Computed values

[r2SCAN+U] CuFeO3 (Pmma): crystallographic density Dx = 5.13 g/cm³, formation energy with respect to competing phases = 371 meV/atom, N(EF) = 0.26 per eV per atom
[r2SCAN] vanadium iridium boride (V2IrB2) (No. 58): crystallographic density Dx = 10.37 g/cm³, formation energy with respect to competing phases = 50 meV/atom, cohesive energy (E_coh) = 6.52 eV atom⁻¹, N(EF) = 0.50 per eV per atom
[r2SCAN] Cr5S8 (C2/m): crystallographic density Dx = 3.80 g/cm³, formation energy with respect to competing phases = 29 meV/atom, cohesive energy (E_coh) = 4.13 eV atom⁻¹, N(EF) = 0.20 per eV per atom
[r2SCAN] calcite-type vanadium(III) borate (No. 167): crystallographic density Dx = 4.07 g/cm³, formation energy with respect to competing phases = -16 meV/atom, cohesive energy (E_coh) = 6.49 eV atom⁻¹
[r2SCAN] rubidium lithium manganese hydride (Rb2LiMnH6) (No. 164): crystallographic density Dx = 2.70 g/cm³, formation energy with respect to competing phases = -22 meV/atom, cohesive energy (E_coh) = 2.32 eV atom⁻¹
[r2SCAN] Th2SbN2 (I4/mmm): crystallographic density Dx = 8.94 g/cm³, formation energy with respect to competing phases = -28 meV/atom, cohesive energy (E_coh) = 6.55 eV atom⁻¹, N(EF) = 0.18 per eV per atom; vs observed: density 9.17 g/cm³ (U2N2Sb type, X-ray density)
[r2SCAN] La5AgS8 (I-4): crystallographic density Dx = 5.28 g/cm³, formation energy with respect to competing phases = 28 meV/atom, cohesive energy (E_coh) = 5.54 eV atom⁻¹
[r2SCAN] zinc manganese selenide (Zn3MnSe4) (No. 215): crystallographic density Dx = 5.04 g/cm³, formation energy with respect to competing phases = 13 meV/atom, cohesive energy (E_coh) = 3.08 eV atom⁻¹